DFT results

When NiTe5 (space group #10) is calculated with PBEsol, the mean atomic volume is 26.8 Å3/atom.